{"compound": "AlGaNP", "space_group": "P1", "system": "+1.5% strain applied along the [100] axis", "method": "PET-MAD-S 1.6 (machine-learned potential)", "remark": "without LO-TO splitting", "highest zone-center phonon [cm-1]": 681}
{"compound": "TiPdGe", "space_group": "P-62m", "method": "PET-OMat-S (machine-learned potential)", "formation energy [eV/atom]": -0.67}
{"compound": "Cd2Mg3S3Se2", "space_group": "R3m", "method": "DFT-r2SCAN", "formation energy [eV/atom]": -1.27}
{"compound": "AgAlS2", "space_group": "P42/m", "system": "at the lattice parameters of AgAlSe2", "method": "DFT-HSE06", "remark": "without LO-TO splitting", "highest zone-center phonon [cm-1]": 502}
{"compound": "BaGeF", "space_group": "R-3m", "method": "SevenNet-0 (machine-learned potential)", "shear modulus (Hill average) [GPa]": 16.21, "Young's modulus (Hill average) [GPa]": 44.09, "elastic constant C11 [GPa]": 79.65, "elastic constant C12 [GPa]": 49.13, "elastic constant C13 [GPa]": 35.38, "elastic constant C33 [GPa]": 75.68}
{"compound": "Au3Pd", "space_group": "Fmmm", "method": "DFT-HSE06", "volume [Å³/atom]": 16.8}
{"compound": "ZrPtGa", "space_group": "P63/mmc", "system": "-0.75% strain applied along the [11-20] axis", "method": "r2SCAN+SOC", "theoretical band gap [eV]": 0.00}
{"compound": "Li2AuInCl6", "space_group": "R3", "method": "MACE-MPA-0 (machine-learned potential)", "lowest optical phonon at the zone centre (negative if imaginary) [cm⁻¹]": 27.17}
{"compound": "HfFe3Al2", "space_group": "Cmmm", "method": "DFT-PBEsol", "volume [Å³/atom]": 12.7}
{"compound": "In2Ga4AlP7", "space_group": "Imm2", "system": "-1% strain applied along the [100] axis", "method": "DFT-PBEsol", "theoretical band gap [eV]": 1.28}
{"compound": "TiRhZn", "space_group": "C2/c", "method": "vdW-DF-C09", "density of states within about 0.2 eV of the Fermi level [states/eV per atom]": 0.624}
{"compound": "SrAg2PbCl6", "space_group": "R-3", "method": "DFT-PBEsol", "electron effective mass [m_e]": 0.70}
{"compound": "MgAg2GeS4", "space_group": "I-4", "method": "SG4", "electron effective mass [m_e]": 0.18}
{"compound": "ScMo2Si2", "space_group": "P4/mbm", "method": "DFT-PBEsol", "formation energy [eV/atom]": -0.55}
{"compound": "La2STeH2", "space_group": "P-3m1", "method": "DFT-PBEsol", "static dielectric constant": 15.2}
{"compound": "MgLaPd2", "space_group": "P4/mmm", "method": "DFT-r2SCAN", "mean Fermi velocity [10⁵ m/s]": 5.949, "Drude plasma energy (mean over directions) [eV]": 5.030, "Drude plasma energy (in the basal plane) [eV]": 4.738, "Drude plasma energy (along c) [eV]": 5.569, "resistivity times mean free path, ρλ (mean over directions) [10⁻¹⁶ Ω m²]": 13.88, "resistivity times mean free path, ρλ (in the basal plane) [10⁻¹⁶ Ω m²]": 15.98}